Simulation summary

* wolframite InTaO4 in P2/c: r2SCAN meta-GGA one-dimensional rms displacement of In atoms at 298 K 0.065 angstrom, one-dimensional rms displacement of Ta atoms at 298 K 0.058 angstrom, one-dimensional rms displacement of O atoms at 298 K 0.076 angstrom
* ZnGaPS in R3m: r2SCAN meta-GGA one-dimensional rms displacement of Zn atoms at 298 K 0.100 angstrom, one-dimensional rms displacement of Ga atoms at 298 K 0.086 angstrom, one-dimensional rms displacement of P atoms at 298 K 0.081 angstrom, one-dimensional rms displacement of S atoms at 298 K 0.086 angstrom
* RuAl2 in I4/mmm: HSE06 with spin–orbit coupling Seebeck coefficient S_a of the undoped material at 300 K 390 μV/K, Seebeck coefficient S_a of the undoped material at 600 K 212 μV/K, Seebeck coefficient S_a of the undoped material at 900 K 158 μV/K, Seebeck coefficient along c at zero doping and T = 300 K 599 μV/K, Seebeck coefficient along c at zero doping and T = 600 K 310 μV/K, Seebeck coefficient along c at zero doping and T = 900 K 222 μV/K
* YAuAl3 in I4mm: PBEsol with spin–orbit coupling phonon energy at 50% accumulation of the 77 K electrical resistivity 10 meV
* Sc9In3N2 in P-3m1: r2SCAN meta-GGA rms displacement of Sc along c at 298 K 0.081 angstrom, 298 K rms displacement ⟨u_⊥c²⟩^(1/2) of scandium atoms 0.082 angstrom, rms displacement of In along c at 298 K 0.079 angstrom, 298 K rms displacement ⟨u_⊥c²⟩^(1/2) of indium atoms 0.079 angstrom, rms displacement of N along c at 298 K 0.075 angstrom, 298 K rms displacement ⟨u_⊥c²⟩^(1/2) of nitrogen atoms 0.075 angstrom
* La4Ge3S12 in R3c: r2SCAN meta-GGA electronic contribution to the dielectric constant 6.42, ionic dielectric constant 16.2, refraction index 2.53, birefringence Δn 0.009, normal-incidence reflectivity from ε_∞ 0.188, electronic part of the polarisability (α_el) 69.4 Å³ per formula unit
* AuGeP in C2: r2SCAN with spin–orbit coupling (remark: The undoped crystal's own electrons and holes change the coefficient by 10 μV/K or more up to 10¹⁸ per cm³ at 600 K and up to 10¹⁹ at 900 K, and the second set's often at heavier doping and lower temperature too. Those values hang on the gap, and on giving electrons and holes the same relaxation time. r2SCAN usually makes a gap too narrow. HSE06 gives these bands a gap of 0.57 eV) intrinsic carrier density at 300 K 4.9e+15 per cm³, intrinsic carrier density at 600 K 8e+17 per cm³, intrinsic carrier density at 900 K 7.1e+18 per cm³
* Ag6RhF12 in R-3: r2SCAN meta-GGA formation energy -1.41 eV per atom